Calculated properties

- Ni2Si (dinickel silicide) [No. 62], platinum diffusion by exchange with a vacancy, Ni-site species + V_Ni pair, cell setting with b < a < c: optB86b-vdW on r2SCAN geometries (remark: the same calculation in r2SCAN missed its lab check) extrinsic diffusion activation energy (fixed vacancy concentration) 1.12 eV
- VN (vanadium nitride) [No. 187], cadmium diffusion by exchange with a vacancy, V-site substitutional–vacancy pair, vacancy also on the V site: PBEsol on r2SCAN geometries (remark: the same calculation in r2SCAN missed its lab check; a structure wasn't relaxed in its final electronic state) extrinsic diffusion activation energy (fixed vacancy concentration) 2.18 eV
- Ti2AlN [No. 194], rhodium diffusion by exchange with a vacancy, Al-site substitutional–vacancy pair, vacancy also on the Al site: RPBE on r2SCAN geometries (remark: the same calculation in r2SCAN missed its lab check) extrinsic diffusion activation energy (fixed vacancy concentration) 0.81 eV
- AuAl2 (purple plague) [No. 225], potassium diffusion by exchange with a vacancy, Al-site substitutional–vacancy pair, vacancy also on the Al site: PBEsol on r2SCAN geometries (remark: the same calculation in r2SCAN missed its lab check; may not be converged with the cell's size) extrinsic diffusion activation energy (fixed vacancy concentration) -0.19 eV
- TaN (tantalum nitride) [No. 189], hafnium diffusion by exchange with a vacancy, Ta-site substitutional–vacancy pair, vacancy also on the Ta site: r²SCAN (remark: this method missed its lab check; may not be converged with the cell's size) extrinsic diffusion activation energy (fixed vacancy concentration) 3.80 eV
- RhAl (rhodium aluminide) [No. 221], titanium diffusion by exchange with a vacancy, Al-site substitutional–vacancy pair, vacancy also on the Al site: RPBE on r2SCAN geometries (remark: the same calculation in r2SCAN missed its lab check) extrinsic diffusion activation energy (fixed vacancy concentration) 2.47 eV
- TiSi2 (titanium disilicide) [No. 63], chromium diffusion by exchange with a vacancy, on the Ti site, paired with a V_Ti, axes a < c < b: r²SCAN (remark: this method missed its lab check; an upper bound) extrinsic diffusion activation energy (fixed vacancy concentration) 4.78 eV
- Nb4N3 [No. 139], manganese diffusion by exchange with a vacancy, Nb-site substitutional–vacancy pair, vacancy also on the Nb site: r²SCAN (remark: this method missed its lab check) extrinsic diffusion activation energy (fixed vacancy concentration) 3.40 eV
- WSi2 (tungsten disilicide) [No. 139], rhodium diffusion by exchange with a vacancy, Si-site substitutional–vacancy pair, vacancy also on the Si site: optB86b-vdW on r2SCAN geometries (remark: the same calculation in r2SCAN missed its lab check; may not be converged with the cell's size; an upper bound) extrinsic diffusion activation energy (fixed vacancy concentration) 0.48 eV
- RuSi [Pm-3m], Mn migration by the vacancy mechanism, on Si's site, paired with a vacancy of Si: optB86b-vdW on r2SCAN geometries (remark: the same calculation in r2SCAN missed its lab check; may not be converged with the cell's size) extrinsic diffusion activation energy (fixed vacancy concentration) 3.06 eV
- Ni2Al3 [No. 164], copper diffusion by exchange with a vacancy, Al-site substitutional–vacancy pair, vacancy also on the Al site: RPBE on r2SCAN geometries (remark: the same calculation in r2SCAN missed its lab check) extrinsic diffusion activation energy (fixed vacancy concentration) 0.90 eV
- MoSi2 (molybdenum disilicide) [No. 139], hafnium diffusion by exchange with a vacancy, Mo-site substitutional–vacancy pair, vacancy also on the Mo site: optB86b-vdW on r2SCAN geometries (remark: the same calculation in r2SCAN missed its lab check; may not be converged with the cell's size; an upper bound) extrinsic diffusion activation energy (fixed vacancy concentration) 5.66 eV
- TiC [Fm-3m], Y migration by the vacancy mechanism, on Ti's site, paired with a vacancy of Ti: optB86b-vdW on r2SCAN geometries (remark: the same calculation in r2SCAN missed its lab check; an upper bound; a lower path may be missing) extrinsic diffusion activation energy (fixed vacancy concentration) 4.35 eV
- IrSi (iridium monosilicide) [No. 62], cobalt diffusion by exchange with a vacancy, Si-site species + V_Si pair, cell setting with b < a < c: RPBE on r2SCAN geometries (remark: the same calculation in r2SCAN missed its lab check; an upper bound) extrinsic diffusion activation energy (fixed vacancy concentration) 0.36 eV
- ScAl [No. 221], tungsten diffusion by exchange with a vacancy, starting from an W_Sc–V_Sc pair, whose minimum-energy arrangement puts W on the Al sublattice: RPBE on r2SCAN geometries (remark: the same calculation in r2SCAN missed its lab check) extrinsic diffusion activation energy (fixed vacancy concentration) 1.13 eV
- WC [P-6m2], Zn migration by the vacancy mechanism, on W's site, paired with a vacancy of W: PBEsol on r2SCAN geometries (remark: the same calculation in r2SCAN missed its lab check) extrinsic diffusion activation energy (fixed vacancy concentration) 2.72 eV
- TiSi [Pnma], Ta migration by the vacancy mechanism, on Ti's site, paired with a vacancy of Ti, axes b < c < a: r²SCAN (remark: this method missed its lab check) extrinsic diffusion activation energy (fixed vacancy concentration) 3.96 eV
- V2AlC (vanadium aluminum carbide) [No. 194], silver diffusion by exchange with a vacancy, Al-site substitutional–vacancy pair, vacancy also on the Al site: RPBE on r2SCAN geometries (remark: the same calculation in r2SCAN missed its lab check) extrinsic diffusion activation energy (fixed vacancy concentration) 0.79 eV
- ZrN [Fm-3m], Sb migration by the vacancy mechanism, on N's site, paired with a vacancy of N: optB86b-vdW on r2SCAN geometries (remark: the same calculation in r2SCAN missed its lab check) extrinsic diffusion activation energy (fixed vacancy concentration) 2.99 eV
- HfC (hafnium carbide) [No. 225], cobalt diffusion by exchange with a vacancy, C-site substitutional–vacancy pair, vacancy also on the C site: r²SCAN (remark: this method missed its lab check; a lower path may be missing) extrinsic diffusion activation energy (fixed vacancy concentration) 2.56 eV
- MoC (molybdenum monocarbide) [No. 187], rhodium diffusion by exchange with a vacancy, C-site substitutional–vacancy pair, vacancy also on the C site: RPBE on r2SCAN geometries (remark: the same calculation in r2SCAN missed its lab check; an upper bound) extrinsic diffusion activation energy (fixed vacancy concentration) 1.69 eV
- Mo3Al [No. 223], tungsten diffusion by exchange with a vacancy, Mo-site substitutional–vacancy pair, vacancy also on the Mo site: optB86b-vdW on r2SCAN geometries (remark: the same calculation in r2SCAN missed its lab check) extrinsic diffusion activation energy (fixed vacancy concentration) 3.36 eV
- Ti5Si3 (pentatitanium trisilicide) [No. 193], lanthanum diffusion by exchange with a vacancy, Ti-site substitutional–vacancy pair, vacancy also on the Ti site: optB86b-vdW on r2SCAN geometries (remark: the same calculation in r2SCAN missed its lab check; an upper bound) extrinsic diffusion activation energy (fixed vacancy concentration) 2.39 eV
- RhSi (rhodium silicide) [No. 62], zinc diffusion by exchange with a vacancy, Si-site species + V_Si pair, cell setting with b < a < c: PBEsol on r2SCAN geometries (remark: the same calculation in r2SCAN missed its lab check) extrinsic diffusion activation energy (fixed vacancy concentration) 0.66 eV